Simulation summary

With PBEsol on r2SCAN geometries, we obtain for a Na$_{\mathrm{Al}}$ center in cubic platinum dialuminide in Fm$\bar{3}$m (chemical potentials bounded by the elemental phases or spontaneous vacancy formation, competing compounds not considered) (remark: not checked against measurements) a Na impurity formation energy in the Pt-rich limit, referenced to bulk Na of 0.72 eV and a Na impurity formation energy in the Al-rich limit, referenced to bulk Na of 2.01 eV. Calculations on a periodic (111) heterostructure of alternating BaTiO$_3$ and BaZrO$_3$ perovskite layers (alternating layers 3 and 1 cation planes thick, mechanically free) with DFT-PBEsol (remark: not checked against measurements) yield a ΔE vs. 0.75 BaTiO$_3$ (perovskite) + 0.25 BaZrO$_3$ (perovskite) of 17.5 meV per formula unit. Calculations on an N atom (bonded to 1 H at 1.03 Å, 2 Si at 1.90 to 1.91 Å and 1 Ga at 2.12 Å; 4.0 Å from the defect's centre; 1.4 Å into the amorphous Si3N4 from the interface at the metal face (0001) of Al0.25Ga0.75N) at a Ga dangling bond (backed by three N) (charge +1; 1.1 Å into the Al0.25Ga0.75N from the interface at the metal face (0001) of Al0.25Ga0.75N) in a stack of Si3N4 on the polar faces of Al0.25Ga0.75N with HSE06 ΔSCF (remark: atoms' shifts narrowly missed their lab check; one small model of the interface; includes this model's interface dipole) yield a N 1s core-level shift relative to the mean binding energy inside defect-free Al$_{0.25}$Ga$_{0.75}$N of 2.15 eV. With HSE06 on r2SCAN+rVV10 geometries, we obtain for polar orthorhombic (Pca21) Hf$_{0.5}$Zr$_{0.5}$O$_2$ with N on 3.12% of the anion sites and F on 3.12% of the anion sites (zero stress, single Hf$_{16}$Zr$_{16}$O$_{60}$N$_2$F$_2$ SQS cell, homogeneous polarization switching with polar and spacer layers interchanged) a calculated VBM–CBM gap (at the transition state) of 5.44 eV. Calculations on Zn$_2$SnO$_4$ (P$_{4122}$) with 6.25% of the Zn sites occupied by In (1.5×10²¹ cm⁻³) (ordered neutral dopants, site CN = 6 (O neighbors), undoped-host lattice (r2SCAN), site sym. 2, w/o SOC) with TASK on r2SCAN geometries (remark: the same calculation in HSE06 missed its lab check; another form is close in energy, and other methods may prefer it) yield a conductivity effective mass along c (pristine host, rigid-band model, same electron density) of 0.482 m0 and an in-plane (⊥ c) electron optical mass for the rigid-band host at equal carrier concentration of 0.489 m0. Calculations on the gas-phase reaction Ti(OMe)3(SMe) → Ti(OMe)3 + SMe with PBE0-D3(BJ) (remark: not checked against measurements) yield a reaction entropy change at 298 K, 1 bar of 172 J/(mol K). With r2SCAN-D4//ωB97X-D3(BJ), we obtain for the gas-phase dissociative ionization e⁻ + LaH(OiPr)2 → La(OiPr)2 + H⁺ + 2 e⁻ (remark: not checked against measurements) a 0 K thermochemical threshold energy of 16.27 eV. With binary-encounter-Bethe (BEB) theory on G0W0 levels//ωB97X-D3(BJ), we obtain for gaseous Sn(NH2)3 (name: triamidotin) (remark: this method missed its lab check) a maximum of the total ionization cross section σ$_{ion}$(E) for electron collisions of 13.1 Å². Calculations on the reaction CH3CH2OH* → CH3CHOH* + H* on Mo(110) precovered with 1.7 C6H6 per nm² (1.75 nm² cell) with optB88-vdW//rev-vdW-DF2 (remark: the same calculation in rev-vdW-DF2 missed its lab check on clean surfaces' barriers) yield an activation energy from the adsorbed reactant of 0.69 eV and an E$_a$,rev (from separately adsorbed products) of 0.97 eV. With CCSD(T)//ωB97X-D3(BJ), we obtain for the gas-phase dissociative electron attachment e⁻ + PhPO3H2 → C6H6O3P (SMILES [O]P(=O)(O)c1ccccc1) + H⁻ (parent molecule: phenylphosphonic acid) (remark: not checked against measurements) a 0 K thermochemical threshold energy of 4.19 eV. Calculations on an O vacancy near the interface of amorphous La2O3 on amorphous HfO2 (1.2 Å into the amorphous La2O3 from interface 1, at a site bonded to 1 Hf + 3 La) with TASK (remark: one site in one model; includes a wider rearrangement of the stack; not converged with the cell's size; a lower structure may be missing; the same calculation in HSE06 missed its lab check) yield an E(+2/+1) − E$_V$, with E$_V$ of amorphous La$_2$O$_3$ of 2.59 eV. Calculations on H$_2$O adsorbed on the Al/Ru-terminated RuAl(110) surface with r2SCAN+rVV10//rev-vdW-DF2 (remark: the same calculation in rev-vdW-DF2 missed its lab check; the slab's lower magnetic state isn't used) yield a chemisorption or physisorption energy (negative if bound) of -0.66 eV. With ωB97X-D3(BJ), we obtain for the Mo(CH$_3$)$_3$Cl···Al(CH$_3$)$_2$Cl product complex formed by gas-phase ligand exchange between Mo(CH$_3$)$_2$Cl$_2$ and Al(CH$_3$)$_3$ (in the S = 1 spin state) a length of the Mo–Cl bond that is cleaved in the reaction of 2.67 Å, a Mayer bond order of the Mo–Cl bond broken in the reaction of 0.39, a length of the Al–C bond that is cleaved in the reaction of 4.11 Å, a Mayer bond order of the Al–C bond broken in the reaction of 0.00, a Mo-C bond distance (bond that forms during the reaction) of 2.07 Å and a MBO of the Mo–C bond that forms in the reaction of 1.15. Calculations on boron interstitial at a 71° mixed dislocation with Burgers vector b = 1/2⟨111⟩ in cubic tantalum metal in Im$\bar{3}$m (Burgers vector b = 1/2⟨111⟩, ξ = ⟨111⟩, glide on (110), linear defect density of 1 per 8.5 Å) with r2SCAN on PBEsol geometries (remark: this method missed its lab check) yield a segregation energy to the dislocation, sign chosen so that positive means attraction of 0.98 eV. With LDA on r2SCAN+rVV10 geometries, we obtain for a free-standing (101) film of 6 cation layers cut from tetragonal (P42/nmc) ZrO2 (indexed on a 3.6 × 3.6 × 5.2 Å cell, bare, doped with 1 N for O and 1 F for O per 45 Å² cell, dopants in the middle layers) (remark: not checked against measurements) a solution energy of N taking up HF and NH$_3$ and giving off H$_2$O of 1.799 eV per N and a magnitude of the doping-induced change in the vacuum-level step of 0.17 eV. With PW6B95-D3(BJ)//ωB97X-D3(BJ), we obtain for the abstraction SiCl(CH$_3$)$_3$(g) + GeH$_3$(g) → Si(CH$_3$)$_3$(g) + GeH$_3$Cl(g) a Δ$_r$H(298 K) of 81.0 kJ mol⁻¹. Calculations on polar orthorhombic (Pca21) ZrO2 with Al on 12.5% of the cation sites and compensating vacancies on 3.12% of the O sites (clamped to the polar phase's (111) plane at 0% biaxial strain, in its own lowest orientation, one quasi-random Zr28Al4O62 cell) with DFT-r2SCAN (remark: not checked against measurements; the polar phase is strongly distorted; the best-oriented polar phase is strongly distorted) yield an energy relative to the polar orthorhombic Pca2_1 film of 0.0 meV per formula unit. Calculations on Al on Si's site next to F on O's site in HfSiO4 in I41/amd (charge +1, spin 1/2, about C1 symmetry, nucleus: F with 1 Al at 1.73 Å and 2 Hf at 2.19 to 2.48 Å, part of the defect, 2.78 Å from the atom with the most spin) with DFT-HSE06 (remark: in a test radical the isotropic part was over 25% off the all-electron value) yield a smallest-magnitude principal value of the ¹⁹F hyperfine tensor of -9.65 MHz, an intermediate-magnitude principal value of the ¹⁹F hyperfine tensor of -10.3 MHz, a largest-magnitude principal value of the ¹⁹F hyperfine tensor of 14.7 MHz and a core-polarization contribution to the isotropic ¹⁹F hyperfine constant of -3.94 MHz. With LAK on r2SCAN geometries, we obtain for a Ga atom (with a share of the trapped electrons; neighbours O at 1.87, 1.91 and 1.93 Å; nearest metal Ga at 2.49 Å; 2.54 Å from the defect) at interstitial H (charge -1; as a hydroxyl; nearest metals Ga at 2.5 Å, Zn at 2.6 Å, Zn at 2.8 Å, Zn at 2.8 Å and Ga at 3.1 Å) in amorphous gallium-zinc oxide (1:1 Ga:Zn) (remark: such values missed their lab check; a learned potential made the glass; metals trap two of the electrons; includes a lasting rearrangement of the glass) a quadrupole interaction constant C_Q of the ⁷¹Ga nucleus of -20.9 MHz and a quadrupole asymmetry parameter η of 0.56. With r2SCAN on r2SCAN+rVV10 geometries, we obtain for an N atom (in C9H17N2Zr; bonded to 2 C and Zr; one of 2 alike) of reacted ZrCp(NMe2)3 (split into C9H17FN2Zr (with F from the slab, on F) and C2H6N (on Si)) on dimerized Si(100) (2×1) with a monolayer of F, one on each dimer atom (adsorbed at a surface density of 0.85 × 10¹⁴ per cm²) (remark: other products may be lower) a Bader atomic charge q(N) in the electronic ground state of -1.28 e, a Bader charge on N in the core-hole state, including the charge of the hole of -1.21 e, an increase in the adsorbate's Bader electron population with the core hole (an overestimate of the charge transfer) of 0.13 and a range of initial-state N 1s core-level shifts among like atoms (max − min) of 0.32 eV. With DFT-HSE06, we obtain for substitutional Ti at the Si site near the interface between SiO$_2$ and the polar faces of 4H-SiC (SiC side of interface 2 between C-face 4H-SiC(000$\bar{1}$) and SiO$_2$, depth 1.3 Å, site with bonds to 4 C) (remark: one site in one model; includes a wider rearrangement of the stack; its depth differs with its charge; includes rebonding) a ΔQ (0/-2) of 16.0 amu^½ Å. Calculations on SiH$_4$* → SiH$_3$* + H*, Co/Si-terminated CoSi(100), 1.3 iPr-amd nm⁻² precoverage (1.56 nm² cell, iPr-amd: N,N'-diisopropylacetamidinate) with optB88-vdW//rev-vdW-DF2 (remark: not checked against measurements; it may split as it lands) yield an energy change of the surface reaction, each species adsorbed on its own of -0.34 eV. Calculations on the Ru-decorated Σ9 (114)[1$\bar{1}$0] symmetric tilt grain boundary in bcc W (substituted for W, areal solute concentration 1.17 atoms/nm²) with PBEsol + Landauer transport (remark: the same calculation in r2SCAN missed its lab check on pure metals' clean boundaries; may not be converged) yield an additional specific resistance due to the solute of 0.050 fΩ m², a specific resistance (resistance × area) of 1.27 fΩ m², an average reflection probability R of 54.8 % and a Landauer G/A of 0.4308 ×10¹⁵ S/m². With HSE06 ΔSCF on r2SCAN+rVV10 geometries, we obtain for a C atom (in a molecule with no bond to the surface; bonded to 3 H and C; one of 2 alike) of intact adsorbed SiHMe(OEt)2 on SiO$_2$(101) (α-cristobalite, single SiOH: 4.9 nm⁻²) (adsorbed at a surface density of 0.61 × 10¹⁴ per cm²) (remark: its lab check passed, but had no case like this) a C 1s binding energy (referenced to the vacuum level of the adsorbate-free surface, calibrated to one measured line) of 290.56 eV.